Simulation summary

Calculations on an O atom (bonded to 2 In and 1 Ga at 1.82 to 2.16 Å) in low-density a-InGaZnO4 model with ρ = 4.75 g·cm⁻³ (pristine, quenched model 7) with r2SCAN with semicore states (remark: such values missed their lab check; a learned potential made the glass) yield a quadrupole coupling C_Q of ¹⁷O of 4.91 MHz.